Simulation summary

compound, case, theory, remark, distance between the attacked and leaving Se atoms [Å], Se(attacked)–Cl(molecule) distance [Å], internuclear distance r from the transferred H to the Cl of the attacking molecule [Å], internuclear distance r from the migrating H to the leaving-group Se [Å]
As₂Se₃ glass, "reaction Se-Se + HCl → Se-Cl + H-Se of one molecule with one Se-Se bond, at one 2.35 Å bond picked as typical, with the attacked Se bonded to 1 Se and 1 As, and the leaving Se to 1 Se and 1 As at an angle of 103° to the bond, in the product", r2SCAN+rVV10, a learned potential made the glass, 3.39, 2.21, 2.82, 1.48